Simulation summary

| Formula | Case | Method | Remark | ε(+2/+1) − E_VBM (monoclinic HfO₂) [eV] |
|---|---|---|---|---|
| an O vacancy with added H near the interface of monoclinic HfO2(001) on amorphous SiO2 | 0.7 Å into the monoclinic HfO2 from interface 1 | r²SCAN | one site in one model; a metastable level in HSE06; the passivant doesn't stay bonded at the defect; a nearby site is lower; a lower state of another sort isn't counted; its depth differs with its charge; the same calculation in HSE06 missed its lab check | 0.52 |